Simulation summary

compound  system  theory  remark  ¹¹⁵In quadrupolar coupling constant C_Q [MHz]  quadrupole asymmetry parameter η
amorphous In-Ga-Zn-O (In:Ga:Zn = 4:2:3)  In atom (bonded to 5 O; 3.12 Å from the defect) at interstitial H (charge -1; as H on metal; nearest metals Zn at 1.7 Å, In at 2.0 Å, Ga at 2.5 Å, Zn at 3.0 Å and In at 3.1 Å)  r2SCAN  such values missed their lab check, which had only other elements; a learned potential made the glass; usually not the lowest form at this charge; includes a lasting rearrangement of the glass  172  0.33